Calculated properties

r²SCAN+rVV10 predicts that GdIn13Se21 (P3, trigonal) has a cell volume per atom of 26.4 A^3/atom.
r2SCAN meta-GGA predicts that BaPdAs (P63/mmc, hexagonal) has a cell volume per atom of 26.2 A^3/atom.
HSE06 hybrid DFT predicts that LuWO5 (C2/c, monoclinic) (remark: the magnetic order is undecided) has a largest atomic magnetic moment of 0.85 μ_B and a volume magnetization μ0M of 0.09 T.
r²SCAN+rVV10 predicts that ordered AgInSe0.5S1.5 (C2, monoclinic) has a cell volume per atom of 25.0 A^3/atom.